DFT results

| Crystal | Space group | Method | Calculated band-gap energy [eV] |
|---|---|---|---|
| CsYCd₂Br₈ | C2/m | HSE06 hybrid DFT | 3.96 |
| K₃LiCe₂S₆ | C2/m | HSE06 hybrid DFT | 2.49 |
| FeReF₆ | C2/m | HSE06 hybrid DFT | 3.07 |
| InGaF6 | P-31c | HSE06 hybrid DFT | 6.89 |
| SrMg₂AgAu₄ | R3̄m | r2SCAN meta-GGA | 0.00 |
| Rb₃Ce₂PuS₆ | C2/m | HSE06 hybrid DFT | 2.60 |
| MgGa2Te4 | I422 | HSE06 hybrid DFT | 0.20 |
| NiSi₆₄ | P4̄3m | HSE06 hybrid DFT | 0.99 |